LiCs$_2$Sb (Cmcm, #63), (010) face, 17.5 Å film
functional: HISS
calculated band gap: 0.8 eV

α-ZrSi
functional: MS-PBEl
calculated band gap: 0.0 eV
observed: band gap 0 eV (B27, metallic, no gap)

FeTaSi (Pnma, #62), (100) face, 9.2 Å film
functional: HSE06
calculated band gap: 0.0 eV

GaInPSb (Pmm2, #25), (100) face, 18.9 Å film
functional: r²SCAN
calculated band gap: 0.5 eV